First-principles data

PBEsol gives a Li_{Sc} center in wolframite-type scandium tantalate (1 in 4) a calculated max. energy gap near E_F of 3.973 eV and a calculated ε(lowest unoccupied) − ε(highest occupied) of 0.000 eV.
HSE06 predicts that a Cl_{S} center in AgCd2TlS4 (silver cadmium thallium sulfide) [I-42m, no. 121] (1 in 16) (remark: doubtful: a missing or small moment may come from starting with too little spin, or none) has a calculated max. energy gap near E_F of 0.762 eV and a calculated ε(lowest unoccupied) − ε(highest occupied) of 0.000 eV.
v2-sregTM predicts that Se substituting for Cl (4-fold site) in MgH2OCl2 [Pnma] (6.25% Se) has a calculated max. energy gap near E_F of 3.590 eV and a calculated ε(lowest unoccupied) − ε(highest occupied) of 0.541 eV.
HSE06 gives an Al_{Sc} center (site 2 of 2) in LaY3Sc4O12 (lanthanum yttrium scandium oxide) [Pm, no. 6] (1 in 8) a calculated max. energy gap near E_F of 6.175 eV and a calculated ε(lowest unoccupied) − ε(highest occupied) of 6.175 eV.